Calculated properties

rhombohedral ZnInGaO₄ (IGZO) (R3m, No. 160), Ce substituting for In, ordered model, q = +1 / r2SCAN + T-matrix (remark: not checked against measurements; the defect's scattering is probably a little low; a charged defect's resonance can depend on the cell's size; the real, disordered material conducts heat much less well) / lowest resonance frequency of phonon scattering from scattering phase shifts, sharp and broad resonances alike 2.2 THz
monoclinic ZrO2 (P21/c), Cl on O's site next to Ta on Zr's site, charge +1, spin 1/2, on the O site with 3 Zr at a mean 2.09 Å, about C1 symmetry, nucleus: Zr with 7 O at 2.05 to 2.26 Å, 3.49 Å from the atom with the most spin / hybrid DFT (HSE06) (remark: hardly checked against measurements for such a metal; the isotropic part lacks core polarization) / axial hyperfine parameter b of ⁹¹Zr (defined by A∥ = a + 2b) 0.60 MHz
bare (1̄11) surface of monoclinic HfO₂, reaction SiH3* → SiH2* + H* (further dissociation; following SiH3(NiPr2) → SiH3* + NiPr2*; the grafted Si is bonded to one O of the surface), simulation cell of area 1.31 nm² / transition-state theory on RPBE//r2SCAN+rVV10 (remark: not checked against measurements) / barrier-crossing rate constant at 100 °C expressed as log10(k/s⁻¹) -1.9 / barrier-crossing rate constant at 200 °C expressed as log10(k/s⁻¹) 1.0 / barrier-crossing rate constant at 300 °C expressed as log10(k/s⁻¹) 2.9 / barrier-crossing rate constant at 400 °C expressed as log10(k/s⁻¹) 4.2
the reaction Ta(CH3OH)(CH3O)2N* → Ta(CH3O)2N* + CH3OH* on N-terminated ε-TaN(10-11) / harmonic transition-state theory on optB88-vdW//rev-vdW-DF2 (remark: the same calculation in rev-vdW-DF2 missed its lab check on barriers; the barrier may be too low, as DFT didn't follow the whole path) / 200 °C forward rate constant, log10(k/s⁻¹) 10.2 / 300 °C forward rate constant, log10(k/s⁻¹) 10.8 / 400 °C forward rate constant, log10(k/s⁻¹) 11.1 / log10 of the reverse rate constant in s⁻¹ at 300 °C, per site at unit coverages 4.9
polar orthorhombic (Pca21) ZrO₂ with Y on 12.5% of the cation sites and compensating vacancies on 3.12% of the O sites, +2% biaxial strain relative to the polar phase's (001) plane, lowest-energy orientation for this phase, one Zr₂₈Y₄O₆₂ SQS cell / r2SCAN+rVV10 (remark: not checked against measurements; a more distorted form of the stress-free polar phase is lower) / energy referenced to the polar Pca21 film -16.4 meV per formula unit
dimerized Si(100) (2×1) fully covered by OH/H pairs, one per dimer, with the OH groups in line along one side of the row, reacted HCHO (inserted into a surface Si-Si bond), at a coverage of 0.85/nm² / r2SCAN on r2SCAN+rVV10 geometries (remark: the surface is metastable, as it has a lower form; other products may be lower) / ΔE_vac (adsorbate-covered minus adsorbate-free surface) -0.11 eV
anatase TiO2 (I41/amd), Mo on Ti's site / DD-RSH-CAM / luminescence band width at 300 K for capture of a hole by the defect with charge +1 0.74 eV
bare bixbyite Y2O3(111), Cl atom (in Cl3Hf; bonded to Hf) of reacted HfCl4 (split into Cl3Hf (on O and Y) and Cl (on Y)), coverage 0.52 per nm² / HSE06 ΔSCF on r2SCAN+rVV10 geometries (remark: its lab check passed, but had no case like this; other products may be lower) / Cl 2p3/2 binding energy (referenced to the vacuum level of the adsorbate-free surface, calibrated to one measured line) 202.60 eV
unsupported (111) thin film of fluorite-structured CeO₂ (Fm-3m) with 5 cation layers, both surfaces substituted, each with 1 × (3 O → 2 N) per 51 Å² / PBEsol on r2SCAN+rVV10 geometries (remark: not checked against measurements) / surface energy σ (mean of both faces, relative to the crystal and free NH3 and H2O at 0 K) 2.4 J m⁻² / energy relative to the bulk cubic (fluorite, Fm-3m) phase and free NH3 and H2O at 0 K 777.1 meV per cation / energy of the substituted film plus released H₂O minus that of the bare film plus consumed NH₃, per 3 O replaced by 2 N 5.139 eV / absolute difference in E_vac between the top and bottom surfaces 0.00 eV
amorphous oxide of In and Ga in the atomic ratio 1:5, Ga atom (bonded to 4 O; 3.69 Å from the defect) at interstitial H (charge +1; as a hydroxyl; nearest metals Ga at 2.4 Å, Ga at 2.5 Å, In at 2.5 Å, Ga at 2.7 Å and Ga at 3.3 Å) / DFT (r2SCAN) (remark: such values missed their lab check; a learned potential made the glass) / C_Q(⁷¹Ga) 11.7 MHz / asymmetry parameter η of the electric field gradient tensor 0.70
an N vacancy with added Cl near the interface of SiO2 on GaN(1-100), 0.5 Å into the GaN from interface 1 / DFT (r2SCAN) (remark: one site in one model; shallow levels aren't counted; includes a wider rearrangement of the stack; its depth differs with its charge) / q(E_F = E_VBM), GaN 2 e / stable charge state for the Fermi level at the GaN conduction band minimum 0.00 e
amorphous oxide of In and Ga in the atomic ratio 1:2, O atom (of a hydroxyl; neighbours Ga at 1.98 Å (which has 5 O), In at 2.16 Å (6 O), In at 2.51 Å (7 O); H at 1.002 Å; 1.0 Å from the defect) at interstitial H (charge +1; as a hydroxyl; nearest metals Ga at 2.3 Å, Ga at 2.4 Å, In at 2.5 Å, Ga at 3.0 Å and In at 3.0 Å) / HSE06 ΔSCF on r2SCAN geometries (remark: a learned potential made the glass; without the cell's charged background, about 0.2 eV higher per unit of positive charge) / O 1s core-level binding energy shift relative to the O average in the defect-free film 0.87 eV
amorphous oxide of In and Zn in the atomic ratio 1:5, O atom (bonded to 1 In and 3 Zn at 1.94 to 2.16 Å), quenched sample no. 4, free of defects / HSE06 on r2SCAN geometries (remark: such values missed their lab check; a learned potential made the glass) / ¹⁷O NMR quadrupolar coupling parameter C_Q -2.86 MHz
a Si dangling bond (backed by two Si and one O) with added OH near the interface of HfO2/SiO2 on Si(001), 0.5 Å into the Si from interface 4, the lower (001) face of Si against SiO2 / DFT (r2SCAN) (remark: one site in one model; shallow levels aren't counted; a lower structure may be missing) / charge state of lowest formation energy over the whole Si band gap 0.00 e
reaction Ni(CH3N(CH3)CH2CHN(CH3)CH3)* → Ni* + CH3N(CH3)CH2CHN(CH3)CH3* on Ni/Si-terminated NiSi(010) (axes b < a < c) / optB88-vdW//rev-vdW-DF2 (remark: the same calculation in rev-vdW-DF2 missed its lab check) / activation barrier relative to the adsorbed reactant 0.85 eV
Pca21 HfO₂ with S replacing 3.12% of the anions, stress-free Hf₃₂O₆₂S₂ supercell, uniform polarization switching with interchange of the polar and nonpolar layers / DFT (r2SCAN) (remark: not checked against measurements) / energy barrier to polarisation reversal, ΔE_b 66.8 meV per formula unit / energy of the switched state referenced to the as-built state, dopants staying on the same sites 34.7 meV per formula unit / P_s = ΔP/2 along the c axis 52.3 μC/cm²
4H-carborundum, Si vacancy complexed with B substituting for C, at the hexagonal Si site and the quasi-cubic C site, total magnetic moment 1 μB (charge +2) and 0 μB (charge +1), metastable state of charge +1 / DFT (r2SCAN) (remark: it has rearranged away from the named sites; a lower state was found; one charge is never the lowest (negative U); the same atoms are lower as another defect; this method missed its lab check) / (+1/+2) CTL above the VBM 0.96 eV / (+1/+2) CTL below the CBM 1.65 eV
clean NiAl(110) surface, ordered monolayer of the carboxylic acid C12H25NO2 (R-COOH → RCOO* + ½ H2, R = 11-aminoundecyl) / r2SCAN+rVV10 on rev-vdW-DF2 geometries (remark: not checked against measurements; a small difference, which magnifies errors) / ΔE_rxn per additional molecule for a coverage change from 3.46 to 4.33 nm⁻² (exothermic if negative) -3.1 eV
single Fe adatom on a clean WC(0001) slab terminated by W / RPBE (remark: the same calculation in r2SCAN+rVV10 missed its lab check on metal adatoms) / adatom binding energy relative to the free atom (negative = bound) -3.710 eV
non-crystalline Hf₂Si₂O₅N₂, reaction Si-O + NH3 → Si-NH2 + H-O of one molecule with one Si-O bond, at one 1.61 Å bond picked for a low transition state, with the attacked Si bonded to 3 O and 1 N, and the leaving O to 1 Si and 1 Hf at an angle of 166° to the bond, at the transition state / r2SCAN+rVV10 (remark: a learned potential made the glass; other bonds change too; the highest of 2 saddles; the attacked bond doesn't fully break; a higher saddle may lie on the way) / imaginary vibrational frequency with the remaining glass atoms frozen 177 cm⁻¹ / leaving-group distance d(Si–O_lg) at the attacked Si 1.69 Å / Si–N distance (attacked atom to the molecule's N) 2.44 Å / distance between the N of the molecule and the transferred H 3.41 Å / leaving O–transferred H separation 0.99 Å
a-In–Ga–Zn–O with cation ratio In:Ga:Zn = 2:3:1, O atom (neighbours Ga at 1.99 Å (which has 5 O), Ga at 2.04 Å (5 O), In at 2.13 Å (4 O), In at 2.20 Å (6 O); 2.48 Å from the defect) at interstitial H (charge -1; as H on metal; nearest metals Ga at 1.7 Å, In at 1.9 Å, Ga at 2.8 Å, Ga at 3.0 Å and Ga at 3.0 Å) / LAK ΔSCF on r2SCAN geometries (remark: not checked against measurements; a learned potential made the glass; usually not the lowest form at this charge; without the cell's charged background, about 0.2 eV higher per unit of positive charge) / O 1s core-level binding energy shift relative to the O average in the defect-free film -0.28 eV
the reaction HCOOH* → HCOO* + H* on Mo(321) precovered with 2.4 (Cp) per nm², 1.67 nm² cell / RPBE//rev-vdW-DF2 (remark: the layer has a lower arrangement that the search missed) / activation barrier relative to the adsorbed reactant 0.38 eV / activation barrier for the back reaction starting from separately adsorbed products 1.76 eV
gas-phase dissociative electron attachment e⁻ + LaH(NEtMe)2 → La(NEtMe)2⁻ + H / PBE0-D3(BJ)//ωB97X-D3(BJ) (remark: not checked against measurements) / 0 K thermochemical limit for the reaction 2.30 eV
Ni(CO)₄(g) + 9 AlH(CH₃)₂(g) → NiAl₃(s) + 6 Al(CH₃)₃(g) + 4 CO(g) + 9/2 H₂(g) / ωB97M-V with measured sublimation enthalpies and rev-vdW-DF2's formation energy of the solid (remark: this method missed its lab check) / heat of reaction at 298 K (ΔH) -4.56 eV
H at the Σ7 (321)[-111] symmetric tilt grain boundary in bcc W, 1.06 solute atoms per nm² / DFT (PBEsol) (remark: the same calculation in r2SCAN missed its lab check) / min. E_seg, E(most stable segregation site) − E(most stable site in bulk W) -1.02 eV
alpha-aluminum(III) oxide (R3̄c, No. 167), Ge substituting for Al complexed with Cl substituting for O, charge -1, spin 1/2, about C1 symmetry, nucleus: O with 4 Al at 1.87 to 1.99 Å, 2.78 Å from the atom with the most spin, mean of 2 alike / DD-PBE0 on HSE06 geometries / isotropic ¹⁷O hyperfine constant A_iso -57.9 MHz / ¹⁷O anisotropic hfi parameter (A∥ − a)/2 -6.10 MHz / electric quadrupole interaction constant eQV_zz/h of O-17 2.49 MHz / Voronoi spin population of the atom 0.052 electrons
(101)-oriented alpha-cristobalite SiO₂ with 4.9 Q3 Si-OH surface sites per nm², band of the O-H stretch of hydrogen-bonded OH bonded to Si (the higher in wavenumber of 2 such; one mode per cell) at the reacting site before the step Ge-O-H* + Hf(NMe2)4 → Ge-O-Hf(NMe2)3* + HNMe2 (earlier: GeCl4 binds at O-H and loses Cl as HCl, then H2O replaces the grafted group's Cl with OH, releasing HCl (three times)), simulation cell of 1.6 nm² / r2SCAN+rVV10 (remark: such values missed their lab check in r2SCAN+rVV10) / harmonic vibrational wavenumber ν̃ 3620 cm⁻¹ / harmonic wavenumber with deuterium substituted for hydrogen 2637 cm⁻¹
initially clean ZrN(100) after adsorption of 4.8 H atoms per nm², removal of one surface atom as Zr(g), cell area 0.84 nm² / r2SCAN+rVV10 (remark: not checked against measurements; a rebuilt layer, which a real surface needn't reach; an upper bound) / E_rem, lowest value among the sites found, any ligands sourced from the surface 9.20 eV
CF₃ on the (100) surface of rhodium / RPBE//rev-vdW-DF2 (remark: the same calculation in rev-vdW-DF2 missed its lab check) / formation energy referenced to gas-phase HF, CH₄ and H₂ 2.94 eV
the gas-phase reaction CoCp(CO)2 + SiCl(OSiH3)3 → CoCl(CO)2 + Si(OSiH3)3(cyclo[CHCHCHCHCH]), second reactant: a molecular model of a chloride; surface modeled: silica / transition-state theory with Eckart tunneling on ωB97M-V//ωB97X-D3(BJ) (remark: not checked against measurements; needs a change of spin, so may be far slower; another path, which needs no crossing of spins, may set the rate) / base-10 logarithm of the probability of reaction per collision on the triplet surface at 100 °C in the high-pressure limit -24.4 / base-10 logarithm of the probability of reaction per collision on the triplet surface at 200 °C in the high-pressure limit -20.7 / base-10 logarithm of the probability of reaction per collision on the triplet surface at 300 °C in the high-pressure limit -18.1 / base-10 logarithm of the probability of reaction per collision on the triplet surface at 400 °C in the high-pressure limit -16.3
N on O's site near the interface of amorphous SiO2 on amorphous InGaZnO4, 0.3 Å into the amorphous SiO2 from interface 1, at a site bonded to 1 In + 1 Si + 1 Zn / hybrid DFT (HSE06) (remark: one site in one model) / net spin moment, q = 0 1 μB / nearest-neighbor distance of the N atom, to Si, charge state 0 1.733 Å / q_IAO(N), charge state 0 -0.87 e / maximum Hirshfeld spin moment on a single atom (N), charge state 0 0.77 μB
ZrI adsorbed on Al-terminated D023-ZrAl₃(110) / rev-vdW-DF2 / adsorbate net charge from Bader charge analysis 0.47 e / adsorbate-induced work function change, one adsorbate per 1.47 nm² 0.54 eV / highest adsorbate normal-mode frequency (harmonic approximation) 246 cm⁻¹